{"formula": "orthorhombic MgZn₂S₃", "sg": "Imm2, #44", "case": "vacancy on the Zn sublattice", "xc": "r²SCAN with HSE06 band edges", "remark": "further charges may be stable", "PL band width W(300 K) for electron capture by the -1 state [eV]": 0.42}
{"formula": "orthorhombic In₄As₃P", "sg": "Pmm2, #25", "case": "O on the P site, in the growth that favours it most", "xc": "r²SCAN+rVV10 with HSE06 band edges", "formation energy (charge +1, Fermi level at VBM) [eV]": 1.21, "formation energy (charge 0, Fermi level at VBM) [eV]": 1.84, "formation energy (charge -1, Fermi level at VBM) [eV]": 2.96}
{"formula": "monoclinic Ca₃Ga₂P₄ (1 0 -1)", "sg": "C2/c, #15", "case": "terminated by Ga over CaP, from the bulk band edges", "xc": "DFT-r2SCAN", "IP [eV]": 3.86}
{"formula": "La3Ir0.125Nb0.875O7", "sg": "Cmcm", "case": "random alloy", "xc": "DFT-r2SCAN", "alloy formation energy relative to the end members [meV per atom]": -0.3, "Ω (regular solution model) [eV per shared site]": -0.029, "D_calc [g/cm³]": 6.38, "unit-cell volume increase over the Vegard value [%]": 0.6}
{"formula": "monoclinic barium hexathiohypodiphosphate", "sg": "P2₁/c, #14", "case": "N on the S site, site 4e at 0.14 0.21 0.96", "xc": "DFT-HSE06", "donor level (0/+) above E_v [eV]": 1.00, "donor level (0/+) below E_c [eV]": 3.30, "acceptor level (-/0) above E_v [eV]": 1.32, "acceptor level (-/0) below E_c [eV]": 2.98}
{"formula": "InGa3N4", "sg": "P-43m", "case": "neutral Ga vacancy, Ga-rich", "xc": "DFT-r2SCAN", "E_f (unrelaxed) [eV]": 8.05, "net magnetic moment change Δμ [μ_B]": 3}
{"formula": "m-hafnium oxide", "case": "complex of Y on the Hf site and Sr on the Hf site", "xc": "DFT-HSE06", "remark": "the host may rearrange around Sr_Hf–Y_Hf(0)", "total magnetisation (charge state 0) [μ_B]": 1}
{"formula": "monoclinic Ca₂CoSbO₆ (0 1 0)", "sg": "P2₁/c, #14", "case": "terminated by 2 O over Ca", "xc": "r²SCAN+U", "surface energy [J/m^2]": 1.25}